Calculated properties

Compound, Symmetry, Case, Method, Remark, Result, expt.
tetragonal TiNi6Ga, "P4/mmm, No. 123", at the lattice parameters of CoNi6Ga, DFT (PBEsol), -, "near-Fermi-level density of states (DOS, window half-width ≈ 0.2 eV) 0.747 states/eV per atom", -
Pt5CdSi, P4/mmm, -, r2SCAN meta-GGA, -, "near-Fermi-level density of states (DOS, window half-width ≈ 0.2 eV) 0.574 states/eV per atom; Hill shear modulus 65.41 GPa; Young's modulus (Voigt–Reuss–Hill average) 178.0 GPa; c11 284.9 GPa; c12 207.3 GPa; c13 163.7 GPa", -
rock-salt TaC, "Fm-3m, No. 225", -, DFT-LDA, -, "near-Fermi-level density of states (DOS, window half-width ≈ 0.2 eV) 0.313 states/eV per atom; average Fermi velocity 9.573 10⁵ m/s", -
orthorhombic Ni2CuIn5, "Imm2, No. 44", -, WC, -, "near-Fermi-level density of states (DOS, window half-width ≈ 0.2 eV) 0.465 states/eV per atom", -
Ba2ReNiO6, Fm-3m, -, PBEsol+SOC, -, "near-Fermi-level density of states (DOS, window half-width ≈ 0.2 eV) 0.654 states/eV per atom; largest single-site spin moment (m_max) 1.390 Bohr magnetons; largest absolute orbital contribution to an atom's magnetic moment 0.107 Bohr magnetons", "Ba2ReNiO6 (six-layer hexagonal, P3m1): ordered moment 1.6 μB (for Ni, along c, neutron powder diffraction)"
Ti4CrFe3, P4/mmm, -, WC, -, "near-Fermi-level density of states (DOS, window half-width ≈ 0.2 eV) 0.657 states/eV per atom", -
Ba2RhPdSn4, Amm2, -, MN15-L, "doubtful: the k-mesh, or the interpolation on it, may be too coarse", "near-Fermi-level density of states (DOS, window half-width ≈ 0.2 eV) 0.455 states/eV per atom", -
Heusler MnCo2Ge, -, "biaxial ε∥ = -1.6%, (001) plane", DFT (PBEsol), -, "near-Fermi-level density of states (DOS, window half-width ≈ 0.2 eV) 0.320 states/eV per atom; average Fermi velocity 5.004 10⁵ m/s; spin polarization ratio near the Fermi energy 92.42 %; largest single-site spin moment (m_max) 2.980 Bohr magnetons; ΔE vs. the undeformed cell 4.947 meV/atom; avg. in-plane stress (+ = tension) -4.295 GPa", "unstrained MnCo2Ge (L21, Fm-3m): ordered moment 3.6 μB (for Mn)"
cubic YSe, "Pm-3m, No. 221", -, WC, -, "near-Fermi-level density of states (DOS, window half-width ≈ 0.2 eV) 0.922 states/eV per atom; average Fermi velocity 3.956 10⁵ m/s", -
orthorhombic Ce2N2Cl5, "Cmmm, No. 65", at a pressure of 1 GPa, OFR2, doubtful, "near-Fermi-level density of states (DOS, window half-width ≈ 0.2 eV) 1.148 states/eV per atom", -
tetragonal Ba2Ni4In3Ga, "P-4m2, No. 115", -, DFT (PBEsol), doubtful, "near-Fermi-level density of states (DOS, window half-width ≈ 0.2 eV) 0.797 states/eV per atom", -
tetragonal MnCoSi, "I4mm, No. 107", at the lattice parameters of MnCoGe, LDA (VWN), -, "near-Fermi-level density of states (DOS, window half-width ≈ 0.2 eV) 0.812 states/eV per atom; average Fermi velocity 2.538 10⁵ m/s; spin polarization ratio near the Fermi energy 8.10 %; largest single-site spin moment (m_max) 1.927 Bohr magnetons", "unstrained MnCoSi (TiNiSi type, Pnma): ordered moment 3 μB (for Mn, approximate)"